Computed values

* amorphous Ga-Zn oxide (Ga:Zn = 1:1), Zn atom (bonded to 4 O; 3.72 Å from the defect) at an O vacancy holding one H (charge +1; as H on metal; the missing O was bonded to 2 Ga and 1 Zn; nearest metals Ga at 1.5 Å, Ga at 2.1 Å, Zn at 2.3 Å, Ga at 3.3 Å and Ga at 3.4 Å): r2SCAN meta-GGA (remark: not checked against measurements; a learned potential made the glass; without the cell's charged background, about 0.2 eV higher per unit of positive charge; with the core hole its sign may differ) initial-state Zn 1s core-level binding energy shift relative to the Zn average in the defect-free film -0.11 eV, initial-state Zn 1s core-level binding energy shift relative to the same atom in the defect-free structure -0.02 eV
* As₂Se₃ (diarsenic triselenide) (space group C2/m), Gd at the As position, Wyckoff letter i, multiplicity 4, bonded to 6 Se, mean bond length 2.68 Å: r2SCAN+rVV10 with HSE06 band edges (remark: the carriers may be the host's own; a further charge may be stable; this method missed its lab check) stable dopant charge state q (the only one) 0.00 e
* AlN(0001̄) under H coverage, reaction NH2(g) + H* → NH3(g) (abstraction by a radical) at a surface N atom, one top atom in four left bare, the rest capped with H, 1.00 nm² cell: r2SCAN+rVV10 TS bond length of the new N-H bond 1.26 Å, TS bond length of the scissile N-H bond 1.25 Å, saddle-point imaginary-mode frequency (lower bound) 1350 cm-1
* NbAl3 (space group I4/mmm), Zr on Nb's site, rich limits set by the pure elements or spontaneous vacancies, ignoring other compounds: optB86b-vdW on r2SCAN geometries (remark: not checked against measurements) dissolution energy of Zr from bulk Zr (Nb-rich) -0.04 eV, dissolution energy of Zr from bulk Zr (Al-rich) -1.72 eV
* corundum (aluminum(III) oxide), Re at the Al position, total spin moment of 0 μB in the +4 charge state and 1 μB in the +3 charge state: HSE06 hybrid DFT (remark: an unsure charge correction; such energies were too low in their lab check) vertical emission energy for recombination of a conduction band electron with the defect in charge state +4 6.48 eV, vertical optical ionization energy, hole to the valence band, initial charge state +4 1.63 eV
* Cl-adsorbed Si(111) (θ = 11.7 Cl/nm², clean starting surface: 2×2 with adatoms and rest atoms), periodic surface cell, 1.53 nm² in area: r2SCAN+rVV10 (remark: a rebuilt layer, which a real surface needn't reach; this method missed its lab check on level shifts) ΔE_vac vs. the unmodified surface (referenced to the potential deep in the slab) 1.06 eV
* SiMe3(NMe2) adsorbed on α-quartz SiO2(0001) with 9.7 F per nm², molecularly adsorbed at 0.70 per nm²: r2SCAN+rVV10 shortest N_ads–Si_surf bond distance 2.05 Å, largest Δd(Si-N) on adsorption 0.119 Å, largest Δd(C-N) on adsorption 0.039 Å, largest Δd(Si-C) on adsorption -0.019 Å
* N on O's site in amorphous In-Zn oxide (In:Zn = 5:1), at an O site originally bonded to In at 2.05 Å, In at 2.09 Å, In at 2.09 Å, Fermi level at the conduction band minimum, against ½N2 and ½O2: HSE06 (relaxed in HSE06) (remark: a learned potential made the glass; not checked against measurements, and a related check on crystals missed; one site in one model; may include the glass's own relaxation; includes a lasting rearrangement of the glass) ΔEf (charge +1) 4.55 eV, ΔEf (charge -1) 3.82 eV
* ordered Hf₀.₅Zr₀.₅O₂ (space group Pc), Sc–Sc complex (Sc(Hf)–Sc(Hf)), chemically ordered alloy, most stable configuration at every charge state: DD-r2SCAN (remark: not checked against measurements) V_rel (q = 0) 3.6 Å3, strain derivative of the formation energy in charge state 0 under tensile biaxial strain in the (001) plane 4 meV/%, strain derivative of the defect formation energy under uniaxial tension along [100], charge state 0 54 meV/%
* Ru(0001), with a quarter layer of O in hcp hollows (2×2), C atom (bonded to 3 H and C; one of 8 alike) of intact adsorbed Hf(NEt2)4, coverage 0.57 per nm²: RPBE ΔSCF on r2SCAN+rVV10 geometries (remark: not checked against measurements; the hole is probably overscreened in this small cell; a charge-transfer final state, so the main line may lie higher) core-level C 1s binding-energy shift (relative to C bonded to 3 H and C in gaseous Hf(NEt2)4, after adding the adsorbate-free surface's work function) 0.20 eV
* gaseous AsCl2(hmds)⁺, doublet, cation of: (bis(trimethylsilyl)amino)dichloroarsine: ωB97X-D3(BJ) Hirshfeld spin population on the bis(trimethylsilyl)amido ligand 0.87
* wurtzite gallium mononitride (space group P6₃mc), F–Mg complex (F(N)–Mg(Ga)), charge 0, spin 1/2, about C1 symmetry, nucleus: Ga with 4 N at 1.94 to 1.95 Å, 3.15 Å from the atom with the most spin: PBEsol on HSE06 geometries (remark: this charge is never the stable one; the isotropic part lacks core polarization) isotropic hf interaction constant a of ⁶⁹Ga 83.5 MHz, Ga-69 dipolar hyperfine constant A_dip (A∥ = A_iso + 2A_dip) 3.01 MHz
* bare β-Ga2O3(010), F atom (bonded to 2 Ga of the surface; one of 3 alike) of reacted NF3 (split into NO (with O from the slab, with no bond to the surface) and 3 × F (on Ga)), coverage 0.73 per nm²: r2SCAN ΔSCF on r2SCAN+rVV10 geometries (remark: not checked against measurements; the surface is metastable, as it has a lower form; other products may be lower) F 1s BE shift (reference: F attached to N in NF₃ vapor) -3.61 eV, F 1s BE shift, initial-state part (reference: F bonded to N in gas-phase NF₃) -1.71 eV, screening contribution to the F 1s binding energy shift with respect to F bound to N in gaseous NF₃ -1.90 eV
* diamond-cubic germanium, substitutional Li dopant: HSE06 + a hydrogenic model with r2SCAN's band mass (remark: an unsure finite-size correction; spin-orbit coupling matters here, and is left out; may be too deep; this method missed its lab check) acceptor level (0/-1) above Ev 0.01 eV, acceptor level (0/-1) below Ec 0.75 eV
* carbon vacancy near the interface of SiO₂ with the two polar faces of 4H-SiC in model 3, 3.2 Å into the 4H-SiC from interface 2, the C face, (000-1), of 4H-SiC against SiO2, at a site bonded to 4 Si, Fermi level at the VBM of 4H-SiC, against graphite: HISS (remark: one site in one model; includes a wider rearrangement of the stack; involves a charge that breaks a bond of the interface's own; not checked against measurements) ΔEf, charge state 0 4.52 eV
* Si₀.₅Ge₀.₅(100) with all dimers as OH–Si–Ge–H, alternating in orientation along the row, O atom (bonded to 2 Si of the surface) of reacted N2O (split into N2 (with no bond to the surface) and O (on Si)), θ = 0.82 nm⁻²: PBEsol ΔSCF on r2SCAN+rVV10 geometries (remark: one random arrangement of the alloy; other products may be lower) O 1s core ionization energy (relative to the vacuum level of the surface with no adsorbate, calibrated using one experimental peak) 535.67 eV
* bare CoSi2(111), ending in a Si-Co-Si trilayer, ordered monolayer of the carboxylic acid C19H38O2 (R-COOH → RCOO* + ½ H2, R = octadecyl): BEEF-vdW on rev-vdW-DF2 geometries (remark: this kind of calculation missed its lab check) grafting density giving the lowest per-molecule energy (of 3.28, 4.1 and 5.47) 4.10 molecules/nm²
* bixbyite yttrium sesquioxide, vanadium at the Y position, on Y bonded to 6 O at 2.28 Å on average, magnetization 0 μB per cell at charge +2 and 1 μB per cell at charge +1: HSE06 hybrid DFT (remark: such values missed their lab check) reorganisation energy λ for q = +2, starting at the q = +1 equilibrium geometry 1.29 eV, electron–phonon coupling strength (Huang–Rhys factor) in charge state +2, from the geometry of charge state +1 33, energy of the effective phonon mode at charge +2, 1D configuration coordinate for the +2/+1 transition 34 meV, reorganisation energy λ for q = +1, starting at the q = +2 equilibrium geometry 1.43 eV, electron–phonon coupling strength (Huang–Rhys factor) in charge state +1, from the geometry of charge state +2 46, energy of the effective phonon mode at charge +1, 1D configuration coordinate for the +2/+1 transition 27 meV
* intermediate in the aqueous cleavage of the Si-F bond of Si(SiH3)3-F (a cluster model of silicon after a halogen's etch) by acid hydrolysis with H3O⁺, 4 further explicit waters, etchant at 1 mol/L, associative path; at this point: adduct: B3LYP-D4/C-PCM Si–F distance to the leaving group 1.745 Å, new Si–O bond length 2.431 Å, new bond–leaving group bond angle 177 deg
* amorphous In-Ga-Zn oxide (In:Ga:Zn = 3:2:1), O atom (neighbours Ga at 1.84 Å (which has 5 O), Ga at 1.87 Å (5 O), Zn at 1.94 Å (5 O); 2.4 Å from the defect) at interstitial H (charge -1; as H on metal; nearest metals In at 1.8 Å, Ga at 2.5 Å, Zn at 2.7 Å, In at 3.0 Å and Ga at 3.1 Å): HSE06 ΔSCF on r2SCAN geometries (remark: not checked against measurements; a learned potential made the glass; usually not the lowest form at this charge; without the cell's charged background, about 0.2 eV higher per unit of positive charge) EB(O 1s) − ⟨EB(O 1s, defect-free film)⟩ -0.48 eV
* fluorinated bixbyite In2O3(111), with 10.1 F per nm², recoil ejection of InF from the surface, kick along the outward normal to the group InF as a whole with ligands that it shared with its neighbours, which has 2 In-O, 3 In-F and 1 F-In bonds to the surface and whose In lies 1.32 Å below the highest atom, 1.78 nm² cell at 0 K, one trajectory after a recoil of 11.77 eV, the departing fragment being the kicked atoms with any ligands that hung on them, less any that have broken away: r2SCAN molecular dynamics E_kin,n of the outgoing fragment at 120.39 fs 2.05 eV, E_kin,n of the outgoing fragment at 155.01 fs 1.55 eV, E_kin,n of the outgoing fragment at 189.98 fs 1.28 eV
* CCCHCO* → CCHCC* + O* on Ir(100): non-spin-polarized r2SCAN+rVV10//rev-vdW-DF2 in VASP (remark: the same calculation in rev-vdW-DF2 missed its lab check; these minima needn't be the lowest) forward barrier height from the neighboring reactant-side minimum to the saddle point 0.798 eV, reverse barrier from the local minimum just after the transition state 0.717 eV
* amorphous GaZnO_x (Ga/Zn = 2/1), O atom (bonded to 2 Ga and 1 Zn; 3.12 Å from the defect) at an O vacancy holding one H (charge +1; as H on metal; the missing O was bonded to 3 Ga; nearest metals Ga at 1.8 Å, Ga at 1.9 Å, Ga at 2.8 Å, Ga at 3.5 Å and Ga at 3.7 Å): r2SCAN meta-GGA (remark: such values missed their lab check; a learned potential made the glass; includes a lasting rearrangement of the glass) ¹⁷O QCC (C_Q) 5.94 MHz, asymmetry parameter of the nuclear quadrupole interaction 0.33
* V_O+NH near the interface of amorphous La₂O₃ on amorphous SiO₂, distance from interface 1 into the amorphous La₂O₃: 1.8 Å: HSE06 hybrid DFT (remark: one site in one model; a metastable level; the passivant doesn't stay bonded at the defect; its depth differs with its charge; this method missed its lab check) (-1/-2) charge transition level above the a-La₂O₃ VBM 3.60 eV